DFT results

CoAl intermetallic (Pm-3m, cubic), Sᵢ center, under 1 bar of S2, if no compound forms / r²SCAN+rVV10 on rescaled r²SCAN geometries (remark: not checked against measurements; run without spin, though r2SCAN would give the crystal moments; the small cell strains the interstitial, raising its energy) / base-10 logarithm of the solid solubility of sulfur at 100 °C in atoms per matrix atom -76.3 / base-10 logarithm of the solid solubility of sulfur at 400 °C in atoms per matrix atom -44.4 / base-10 logarithm of the solid solubility of sulfur at 800 °C in atoms per matrix atom -29.5
Co at the symmetric tilt GB in hcp Ru with boundary plane (11-21) and tilt axis [1-100], 1.19 solute atoms per nm² / RPBE (remark: the same calculation in r2SCAN missed its lab check) / impurity segregation energy at its preferred segregation site, relative to its preferred site in bulk ruthenium (negative if bound) -0.24 eV
isolated neutral Ti–Mn atom pair, lowest electronic state found, spin-unrestricted / scalar-relativistic Hartree-Fock (remark: unlike r2SCAN's) / net unpaired electron count at an internuclear distance of 0.35 Å 3 / net unpaired electron count at an internuclear distance of 1.8 Å 3
Si₃Ge (P-4m2) with a substitutional In concentration of 2.5×10²⁰/cm³ (2.08% of Ge lattice sites), ordered alloy, periodic array of neutral dopants, at the undoped r2SCAN lattice, no spin-orbit coupling / LAK on r²SCAN geometries (remark: not checked against measurements) / Fermi-surface band velocity as a fraction of the undoped band's, corrected for folding by the dopant superlattice 0.93 / unfolded-band spectral weight at kF 77 % / In character of the band at the Fermi surface 5.5 % / host band weight on the substitution site before doping (at the Fermi surface) 0.7 %
B4 Zn₀.₆₇Mg₀.₃₃O with 2.08% Se occupancy of the anion site, stress-free, one quasi-random Zn32Mg16O47Se cell, single domain / r²SCAN+rVV10 (remark: this method missed its lab check) / piezoelectric strain coefficient d33 15.8 pm/V / piezoelectric strain coefficient d31 -7.2 pm/V / piezoelectric strain coefficient d15 -11.2 pm/V / piezoelectric strain coefficient d33,f of a laterally clamped film, along c 7.78 pm/V
gas-phase formation of SiHCl₃ and AlHCl₂ from SiH₂Cl₂ and AlCl₃ via ligand exchange / PBE0-D3(BJ)//ωB97X-D3(BJ) (remark: not checked against measurements) / Δ‡H at 298 K (singlet PES, referenced to separated reactants) 51.7 kJ/mol
gas-phase ion-pair formation e⁻ + SnH(NMe2)2 → SnH(NMe2)⁺ + NMe2⁻ + e⁻ / PBE0-D3(BJ)//ωB97X-D3(BJ) (remark: not checked against measurements) / 0 K thermochemical threshold energy 8.21 eV
a 4-layer stack of WSe2 in AbA BcB CbC BaB stacking, sites lettered from the bottom, anions in capitals / DFT (LDA) (remark: not checked against measurements; the LDA lacks long-range dispersion) / areal binding energy per interlayer interface 12.78 meV/Å^2
tetragonal (P42/nmc) Hf0.5Zr0.5O2 with Ce on 25% of the cation sites, stress-free, one quasi-random Hf12Zr12Ce8O64 cell / DFT (r2SCAN) (remark: the same calculation in r2SCAN+rVV10 missed its lab check; the tetragonal cell is distorted, and is tetragonal only on average) / mean static dielectric constant at fixed strain 44.9 / minimum principal value of the static relative permittivity tensor at fixed strain 23.5 / intermediate principal static dielectric constant (strain-clamped) 51.5 / highest principal static relative permittivity at constant strain 59.6
reaction W(cyclo[CCHCHCHCHCH])(C6H6)* → W(C6H6)* + cyclo[CCHCHCHCHCH]* on Si-terminated tetragonal WSi2(112) / optB88-vdW//rev-vdW-DF2 (remark: this method puts whole depositions too far uphill) / energy of reaction with all species adsorbed separately -1.64 eV
aqueous oxidation of the Si-H bond of SiH(SiH3)2-H (a cluster model of silicon) by H2O2 with HCl, 3 further explicit waters, etchant at 1 mol/L, its parts already together, one-step oxidation / DLPNO-CCSD(T)/CBS//B3LYP-D4 plus ωB97M-V/SMD solvation (remark: this method missed its lab check) / ΔGRC relative to isolated reactants (T = 25 °C) 33.6 kJ/mol / Gibbs energy of the transition state relative to the separated reactants (Si-O forms, H-O forms, Si-H breaks, O-O breaks and H transfer, 25 °C) 127.6 kJ/mol / Gibbs energy ΔG of the post-reactive complex relative to the reactants at infinite separation (25 °C) -406.0 kJ/mol
amorphous SiO2 with 4.1 OH per nm², reaction O-H* + AlMe3 → O-AlMe2* + CH4 (AlMe3 = trimethylaluminium) at a full inhibitor layer of bis(dimethylamino)dimethylsilane (bound by SiMe2(NMe2)2 + H* → SiC4H12N* + C2H7N; 2.1 per nm²), 1.45 nm² cell / ωB97M-V//r²SCAN+rVV10 (remark: not checked against measurements; one patch of a glass that a learned potential made; the slab has a lower form) / energy of the transition state with respect to the separated reactants 0.02 eV / Ea from the adsorbed state 1.31 eV / increase in TS energy caused by the inhibitor, relative to the uninhibited surface, each at its best site 0.73 eV / ΔEr for forming the adsorbed products from the non-interacting reactants -1.78 eV / reaction energy including product desorption, relative to the separated reactants -1.82 eV
Ge(111), with one H on each top Ge atom, etch step (*Ge)3GeH + HF(g) + H2O(g) → (*Ge)2GeHF + *GeH + H2O(g) (HF breaking the Ge-Ge back bond, with H2O as the proton's relay), 1.25 nm² cell / HSE06-D3(BJ)//r²SCAN+rVV10 (remark: not checked against measurements) / coadsorption energy E_coads of both reactant molecules (negative = bound) -0.64 eV / energy of reaction for infinitely separated reactants and products 0.73 eV / energy of the adsorbed products relative to the separated reactants 0.45 eV / energy required to desorb the volatile reaction product 0.28 eV
single O₂ molecule in an interstitial position in amorphous 1:1 In-Zn oxide / HISS (remark: a learned potential made the glass; not checked against measurements, and a related check on crystals missed; the sites that gave a value needn't be typical) / standard deviation of the defect transition level between charge states 0 and -1 across sites neighbouring voids 0.43 eV
adsorbate-free Ir(111), surface Ir atom (bonded to 9 Ir, and to C of the adsorbate; 0.1 Å above the adsorbate-free surface's top heavy atom; one of 2 alike) beside reacted CH2 (split into CH (on Ir) and H (on Ir)), coverage 0.98 per nm² / r²SCAN ΔSCF on r²SCAN+rVV10 geometries (remark: other products may be lower) / Ir 4f7/2 core-electron binding energy (CEBE) from EF on a scale anchored to one measured line 60.58 eV / Ir 4f7/2 binding energy shift relative to the substrate peak -0.23 eV / initial-state contribution to the Ir 4f7/2 core-level shift relative to the substrate peak -0.30 eV / screening component of the substrate-referenced iridium 4f7/2 binding-energy shift 0.07 eV
rutile-structured TiO₂ with 2 aluminum substituted for titanium and 1 missing oxygen atom per 16 formula units, lowest arrangement found, (001) film at -2% biaxial strain, space group Cm, the ideal rutile cell's axes a ≤ b / DFT-PBEsol (remark: the same calculation in r2SCAN+rVV10 missed its lab check; the rutile cell can't hold a distortion that may lower it; functionals disagree on whether it's polar; the cell is polar, so this may be a frozen ferroelectric's response; r2SCAN+rVV10 missed a lab check of how strain shifts anatase's soft mode; undoped rutile TiO2 comes out much too soft) / a-axis soft-mode frequency 81 cm⁻¹ / frequency of the b-polarised soft phonon 81 cm⁻¹ / soft-mode frequency along the c axis 25 cm⁻¹ / soft-mode share of the a-axis lattice permittivity 0.35 / soft-mode fraction of the ionic dielectric constant along b 0.35 / c-axis soft-mode contribution normalized to the c-axis ionic dielectric constant 0.94